[DFT (r2SCAN)] Re3TaS4Te4 (R3m, #160), vanadium incorporated on the Ta sublattice, 1/4 substitution: a-axis length = 7.087 angstrom, c = 18.37 angstrom, ⟨dNN⟩ (dopant site, 3-fold coordination) = 2.252 angstrom, relative change in volume per atom = -0.694 %
[DFT (r2SCAN)] TiCu4 (I4/m), Mo substituting for Ti, 1 in 6: a-axis length = 5.734 angstrom, c = 3.751 angstrom, ⟨dNN⟩ (dopant site, 12-fold coordination) = 2.600 angstrom, relative change in volume per atom = 0.131 %
[DFT (r2SCAN)] W3Nb4 (Fmmm, #69): a-axis length = 4.562 angstrom, b-axis lattice constant = 4.561 angstrom, c = 22.84 angstrom, ρ = 12.90 g/cm^3, average nearest-neighbor distance ⟨dNN⟩ = 2.783 angstrom, mean interatomic distance between niobium and its 14 nearest neighbouring atoms = 2.999 angstrom
[DFT (r2SCAN)] BiCu2La3O8 (P4mm, #99), Fe incorporated on the Cu sublattice (Fe_Cu) (site 1 of 2), 1/4 substitution: a-axis length = 3.979 angstrom, c = 12.65 angstrom, ⟨dNN⟩ (dopant site, 4-fold coordination) = 1.895 angstrom, relative change in volume per atom = 0.608 %